Calculated properties

formula; space group; method; remark; formation enthalpy [eV per atom]
ordered Hf₀.₄Zr₀.₂Ti₀.₄N; I4/mmm; WC; doubtful: it includes the strain energy of another functional's geometry; -1.90
TaSnS₂Te₂; P6̄m2; revTPSS; doubtful: it includes the strain energy of another functional's geometry; -0.52
ordered In₀.₅Al₀.₅As₀.₅P₀.₅; Pmm2; PBE; -; -0.38
ordered Hf₀.₈Ti₀.₂S₀.₄Se₁.₆; P3m1; optB86b-vdW; doubtful: it includes the strain energy of another functional's geometry; -1.38
MgBi₂O₆; P4₂/mnm; MACE-MPA-0 (machine-learned potential); -; -1.42
ordered Al₀.₆In₀.₄N; R3̄m; r2SCAN; -; -0.69
TaSi₃C₄; Pm; RPBE; doubtful: it includes the strain energy of another functional's geometry; 0.57
ordered PbSe₀.₇₅Te₀.₂₅; R3̄m; PBEsol; -; -0.49
Ga₆P₄SbAs; Cm; MACE-MPA-0+D3(BJ) (machine-learned potential); -; -0.34
Al2PBr; R3m; PBE+D3(BJ); -; -0.22
Zr₆GaAl₅; C2/m; PET-OMAD-S (machine-learned potential); -; -0.48
Mg₂ScTaO₆; Pmm2; LDA; doubtful: it relaxed to a cell whose proportions differ from the given one's by over 8%; -3.10